Simulation summary

Task: estimate the DFT (r2SCAN) result for monoclinic Mg$_3$In$_4$Ga$_2$ (C2/c).
Answer: Fermi-level density of states 0.38 per eV per atom

Q: What does DFT (r2SCAN) give for CeRh2Sn2 (P4/nmm)?
A: The Fermi-level density of states is 0.65 per eV per atom.